Simulation summary

Mn3CoP4 (Pm) / MACE-MPA-0 (machine-learned potential) / atomic volume: 11.3 A^3/atom
In3Al5N8 (Cm), Pb substituting for Al (site 4 of 5), 1 in 10 / DFT-r2SCAN (remark: doubtful: the moment doesn't fit the electron count, so bands are partly filled on this k-mesh) / calculated widest gap in the density of states around EF: 0.850 eV / calculated E_LUMO − E_HOMO: 0.000 eV
YPdZn4 (F-43m, No. 216), Hf substituting for Y, 1 in 4 / OFR2 (remark: doubtful: it includes the strain energy of another functional's geometry) / substitution energy: 0.97 eV
Hf3ZrSe7Te (P3m1, No. 156), Br substituting for Se (site 5 of 7), 1 in 21 / r2SCAN+D3(BJ) / substitution energy: 0.00 eV